ωB97M-V//ωB97X-D3(BJ) run on gas-phase electron-impact dissociative ionization GaH3(NH3) + e⁻ → NH3⁺ + GaH3 + 2e⁻ (remark: not checked against measurements) finished: 0 K thermochemical limit for the reaction = 10.92 eV
B2GP-PLYP-D3(BJ)//ωB97X-D3(BJ) run on the gas-phase ion-pair formation e⁻ + Mo(CO)(N2) → Mo(N2)⁻ + CO⁺ + e⁻ (remark: not checked against measurements; a ground state's spin is unsure) finished: 0 K thermochemical limit for the reaction = 14.72 eV
ωB97M-V//ωB97X-D3(BJ) run on gas-phase ion-pair formation e⁻ + GaMe(NCO) → GaMe⁺ + NCO⁻ + e⁻ (remark: not checked against measurements) finished: 0 K thermochemical limit for the reaction = 7.14 eV
ωB97M-V//ωB97X-D3(BJ) run on gas-phase dissociative electron attachment e⁻ + Se(SiMe3) → Se + SiMe3⁻ (remark: not checked against measurements) finished: 0 K thermochemical limit for the reaction = 2.59 eV